Calculated properties

## α-quartz SiO2 [P3221], C on O's site next to P on Si's site, charge 0, spin 1/2, about C1 symmetry, nucleus: P with 3 O at 1.57 to 1.58 Å and 1 C at 1.64 Å, part of the defect, 1.64 Å from the atom with the most spin
DFT-HSE06 results
remark: the isotropic part lacks core polarization
principal ³¹P hyperfine value (smallest in size): -81.0 MHz
principal ³¹P hyperfine value (middle in size): -121 MHz
principal ³¹P hyperfine value (largest in size): -128 MHz

## gas-phase reaction AsH2(tBu) → AsH2 + tBu
a collision-limit estimate on CCSD(T)//PBE0-D3(BJ) results
remark: not checked against measurements
log10 of an upper bound on the high-pressure rate constant in s⁻¹ (200 °C): -7.6
log10 of an upper bound on the high-pressure rate constant in s⁻¹ (300 °C): -2.9
log10 of an upper bound on the high-pressure rate constant in s⁻¹ (400 °C): 0.3

## Ruddlesden-Popper Sr2TiO4 with 1 Hf for Ti in 4 formula units, stress-free, space group P4/m, the ideal Ruddlesden-Popper cell's axes a ≤ b
DFT (LDA) results
remark: the same calculation in r2SCAN+rVV10 missed its lab check
soft-mode frequency along a: 111 cm-1
soft-mode frequency along b: 111 cm-1
soft-mode frequency along c: 216 cm-1
soft-mode share of the ionic permittivity along a: 0.61
soft-mode share of the ionic permittivity along b: 0.61
soft-mode share of the ionic permittivity along c: 0.13

## the gas-phase reaction YCp3 + H2O → YCp2(OH) + CpH
CCSD(T)//PBE0-D3(BJ) results
remark: not checked against measurements
reaction enthalpy at 298 K: 25.0 kJ/mol

## Ru [P6₃/mmc], free-standing 0.64 nm thick (0001) film, conduction along [11-20] at 300 K, 3 atomic planes thick
PBEsol + non-self-consistent spin-orbit coupling on rescaled r2SCAN geometries results
remark: not checked against measurements
ballistic conductance per width: 13.6 G₀/nm
ballistic conductance per cross-sectional area: 1.66 ×10¹⁵ S/m²
ratio to the bulk's ballistic conductance per area: 1.14
ratio to the bulk's conductivity (at the same constant relaxation time): 0.982

## CH₂C* dissociation into CH₂* and C* on Ni(111)
rev-vdW-DF2 results
remark: not checked against measurements
reaction energy (each species adsorbed separately): 0.78 eV

## amorphous-phase InGaZnO₄, In atom (neighbours O at 2.12, 2.15, 2.24 and 2.44 Å; nearest metal Ga at 2.96 Å; 2.63 Å from the defect) with the most spin in its sphere at an O vacancy holding one H (charge 0; as H on metal; the missing O was bonded to 1 Ga and 2 Zn; nearest metals Ga at 1.7 Å, Zn at 2.1 Å, In at 2.6 Å, Zn at 3.0 Å and Zn at 3.4 Å)
LAK on r2SCAN geometries results
remark: a learned potential made the glass; this form is never the stable one in HSE06
net s spin on the atom (in its PAW sphere): 0.246 electrons
net p spin on the atom (in its PAW sphere): 0.076 electrons
net d spin on the atom (in its PAW sphere): -0.009 electrons

## O vacancy near the amorphous Al₂O₃/β-Ga₂O₃(-201) interface, 0.7 Å into the amorphous Al2O3 from interface 2, total charge 0, reaction: the O vacancy + H2 → 2 H on its cations
r2SCAN + harmonic transition-state theory results
remark: one path at one site in one model; only H's modes are counted; no tunnelling; not checked against measurements
kinetic isotope effect on the forward rate, hydrogen over deuterium (at 125 °C): 3.7
kinetic isotope effect on the forward rate, hydrogen over deuterium (at 400 °C): 2.5
kinetic isotope effect on the reverse rate, hydrogen over deuterium (at 125 °C): 2.5
kinetic isotope effect on the reverse rate, hydrogen over deuterium (at 400 °C): 1.8